{"formula": "oxygen vacancy in 10:1:1 amorphous In-Ga-Zn oxide (In:Ga:Zn cation ratio)", "case": "simulation cell of 177 atoms, sample ID 2, Fermi level at the conduction band bottom, energies vs. ½O2", "xc": "HSE06 (relaxed in HSE06)", "remark": "a learned potential made the glass; not checked against measurements", "E_form (q = +2, most stable site) [eV]": 1.18, "E_form (q = 0, most stable site) [eV]": 2.45}